Computed values

PET-OMat-S (machine-learned potential) run on ordered Cd0.75Hg0.25Te in R3m, #160, under uniaxial strain of +2.25% in the [1-100] direction, other dimensions fixed (remark: without LO-TO splitting) finished: top optical phonon = 141 cm⁻¹
r²SCAN run on B3GaAs4 in P3m1, #156, at the lattice parameters of B3GaP4 (remark: without LO-TO splitting) finished: top optical phonon = 789 cm⁻¹
PBEsol run on Pt2Mo5Ta in P-4m2, #115 (remark: without LO-TO splitting) finished: top optical phonon = 295 cm⁻¹
mBEEF run on SnHfS4 in P3m1, #156, (0001) biaxial strain, ε = +0.75% finished: calculated band gap = 1.6 eV
GFN1-xTB (tight binding) run on Al2Ga2InP5 in Imm2, #44 finished: shear modulus (Hill average) = 36.01 GPa, Young's modulus (Hill average) = 92.41 GPa, Poisson's ratio (Hill average) = 0.283, Vickers hardness (empirical estimate) = 5.438 GPa, longitudinal speed of sound in a polycrystal = 5.907 km/s, transverse speed of sound in a polycrystal = 3.250 km/s
PBEsol run on 3C-SiC in F-43m, +0.75% shear strain between [110] and [001] finished: lowest optical phonon at the zone centre (negative if imaginary) = 782.4 cm⁻¹, mean electronic relative permittivity = 7.070, long-wavelength refractive index (mean over directions) = 2.659 [experiment: unstrained SiC (3C, F-43m): electronic permittivity 6.38 (298 K); unstrained SiC (cubic, F-43m): refractive index 2.65 (at 589 nm)]
r²SCAN run on InScK2O4 in P2/m, #10 finished: volume = 14 Å³ per atom
PBEsol run on Hg2SiGeP4 in I-4, #82 finished: elastic Debye temperature = 309.8 K
PET-MAD-S 1.6 (machine-learned potential) run on In2Ga2N3As in P3m1 finished: energy of formation = -0.2 eV per atom
r²SCAN run on Au2Pd2Sr2Si3Ge in C2, #5 finished: energy of formation = -0.6 eV per atom
r²SCAN run on In4ScLuS8 in C2/m, #12 finished: shortest distance from S to its first shell of neighbours = 2.549 Å, longest distance from S to its first shell of neighbours = 2.696 Å
HSE06 run on ZnSr3O in Pm-3m, #221 finished: bulk modulus = 37 GPa
HSE12s run on Pt9Al2Ga in P-3m1 finished: volume = 15 Å³ per atom
HSE06 run on ZnRu2V in P4/mmm, #123, -1% [110] uniaxial strain finished: lowest optical phonon at the zone centre (negative if imaginary) = 88.75 cm⁻¹
PET-OMat-S (machine-learned potential) run on AgPS in Pnma, #62 finished: shear modulus (Hill average) = 18.53 GPa, Young's modulus (Hill average) = 49.74 GPa, Poisson's ratio (Hill average) = 0.342, longitudinal speed of sound in a polycrystal = 4.166 km/s, transverse speed of sound in a polycrystal = 2.042 km/s, elastic Debye temperature = 246.4 K
PET-MAD-S 1.6 (machine-learned potential) run on Li5NaH4At2 in C222, #21 finished: energy of formation = -0.6 eV per atom
PBEsol run on SrB2Te4 in Cccm, #66 finished: shear modulus (Hill average) = 18.62 GPa, Young's modulus (Hill average) = 46.61 GPa, Poisson's ratio (Hill average) = 0.252, longitudinal speed of sound in a polycrystal = 3.235 km/s, transverse speed of sound in a polycrystal = 1.864 km/s
PET-MAD-S 1.6 (machine-learned potential) run on RhZr2Mg in P4mm, #99 finished: energy of formation = -0.4 eV per atom
HSE06 run on CaSrPBr in R3m, #160, at the lattice parameters of SrCaAsBr finished: calculated band gap = 2.5 eV
PBEsol run on Al2GeSe in I-42d finished: elastic constant C13 = 45.32 GPa, elastic constant C33 = 91.63 GPa, elastic constant C44 = 39.44 GPa, Poisson's ratio (Hill average) = 0.281, longitudinal speed of sound in a polycrystal = 5.296 km/s, transverse speed of sound in a polycrystal = 2.921 km/s
HSE12s run on La2MgScNi4Ga4 in C2/m finished: volume = 18 Å³ per atom
EAM (force field) run on Ti2W in I4/mmm, +1.5% biaxial strain in the (001) plane finished: energy relative to the unstrained cell = 3.689 meV/atom, mean in-plane stress, positive in tension = 2.424 GPa
LDA run on Mg2SO in Cmmm finished: static permittivity = 7
MACE-MPA-0 (machine-learned potential) run on ordered CdSe0.6Te0.4 in R3m, #160 finished: volume = 33 Å³ per atom
rev-vdW-DF2 run on infinite-layer CuCaO2, +2% [100] uniaxial strain finished: density of states within about 0.2 eV of the Fermi level = 0.184 states/eV per atom, mean Fermi velocity = 6.544 10⁵ m/s, energy relative to the unstrained cell = 3.207 meV/atom, uniaxial stress, positive in tension = 4.186 GPa
rev-vdW-DF2 run on Cu2TeBr6 in R-3, #148, +2.4% [1-100] uniaxial strain finished: volume = 29 Å³ per atom
r²SCAN run on AuPd2V in Fmmm, #69 finished: energy of formation = -0.3 eV per atom
MVS run on Al4Sb3N in Cm finished: calculated band gap = 0.0 eV
LDA run on TiS3 in Cmcm, #63, (010) biaxial strain, ε = +1.5% (remark: without LO-TO splitting) finished: top optical phonon = 547 cm⁻¹ [experiment: unstrained TiS3 (P21/m): highest zone-centre phonon 559 cm⁻¹ (Ag diatomic S-S stretch, Raman)]
HSE12 run on TaZrSi in I4/mmm, #139, sheared by +4.5% between the [001] and [100] axes (remark: without LO-TO splitting) finished: top optical phonon = 364 cm⁻¹
LDA run on Al2InNAs2 in P3m1, #156, (0001) biaxial strain, ε = +1.5% finished: energy relative to the unstrained cell = 4.803 meV/atom, mean in-plane stress, positive in tension = 2.532 GPa
r2SCAN+D3(BJ)-ATM run on Al2MgSe3S in Cm, #8 finished: volume = 24 Å³ per atom